Calculated properties

Calculations on AsClHg<sub>2</sub> (space group P3m1) with LAK yield an enthalpy of formation of -0.14 eV per atom.
Calculations on CLi<sub>2</sub>O<sub>7</sub>SiSn (space group P2<sub>1</sub>/m) with GGA-PBEsol yield an enthalpy of formation of -2.07 eV per atom.
With WC, we obtain for GaIn<sub>2</sub>Sb<sub>3</sub> (space group Imm2) an enthalpy of formation of -0.09 eV per atom.
Calculations on Sb<sub>8</sub>Te<sub>9</sub> (space group R-3m) with PBE+D3(BJ) yield an enthalpy of formation of -0.11 eV per atom.